Formula & Case & Theory & γ$_{surf}$ [J/m2] \\
\hline
CsCl-type BiTh & (100) face, top layer half a layer of Bi, then Th & r2SCAN+rVV10 & 1.18 \\